First-principles data

CdCu2SiSe3Te (Cm, monoclinic), (010)-oriented surface, 8.2 Å film by PET-OMat-S (machine-learned potential) -> γ_surf 0.4 J/m2